Simulation summary

[optB88-vdW] ordered PtS0.5SeTe0.5 (space group Pm): DOS near E_F (about ±0.4 eV) = 0.262 states/eV per atom
[r2SCAN+rVV10] Hf1 S3 Se1 Ta1 (space group Pm): DOS near E_F (about ±0.4 eV) = 0.357 states/eV per atom
[optB88-vdW] Hf2NiCu3Al2 (space group P3m1), W substituting for Hf (14-fold site), 1 in 8: DOS near E_F (about ±0.4 eV) = 0.428 states/eV per atom
[HSE06 hybrid DFT] Co1 Mo6 Ti1 (space group C2/m), neutral titanium on the molybdenum site (next to 3 Co, 10 Mo and 1 Ti), 24 atoms/cell: DOS near E_F (about ±0.4 eV) = 0.551 states/eV per atom, spin polarization near the Fermi level = 12.76 %, M_tot per cell = 6.333 μB, max. atomic spin moment m_s = 2.103 μB